DFT results

## scheelite ZrGeO<sub>4</sub>
HSE06@PBE results
calculated E<sub>g</sub>: 5.8 eV

## Mg3CdZn2O6 (Pm)
r²SCAN results
calculated E<sub>g</sub>: 1.7 eV

## CGeSi<sub>14</sub> (No. 111)
HSE results
calculated E<sub>g</sub>: 0.8 eV

## BiPd (Cmc21), +0.5% uniaxial strain along [100]
LAK results
calculated E<sub>g</sub>: 0.0 eV
expt.: unstrained BiPd (orthorhombic, Cmc21): band gap = 0 eV (a metal, no gap)

## NiAs-type TiS, -1.6% uniaxial strain along [0001]
GGA-PBE results
calculated E<sub>g</sub>: 0.0 eV

## ZnSiO<sub>3</sub> (No. 155), +3.6% uniaxial strain along [0001]
HSE06@PBE results
calculated E<sub>g</sub>: 4.7 eV

## Ga<sub>6</sub>Al<sub>2</sub>PAs<sub>7</sub> (No. 156)
GGA-PBE results
calculated E<sub>g</sub>: 0.7 eV

## YCl, 2D sheet, +1.2% biaxial strain in its plane
PBEsol+SOC results
calculated E<sub>g</sub>: 0.0 eV

## W<sub>2</sub>MoS<sub>6</sub>, 2D sheet, -0.5% biaxial strain in its plane
GGA-PBEsol results
calculated E<sub>g</sub>: 1.9 eV

## Mn<sub>3</sub>Rh<sub>3</sub>Sn<sub>2</sub> (No. 99), on the lattice of Mn3Fe3Sn2
GGA-PBEsol results
calculated E<sub>g</sub>: 0.0 eV

## AuBr (P42/ncm)
rSCAN results
calculated E<sub>g</sub>: 1.7 eV

## Ruddlesden-Popper Sr<sub>2</sub>ZrO<sub>4</sub>, at 4 GPa
HSE06@PBE results
calculated E<sub>g</sub>: 5.2 eV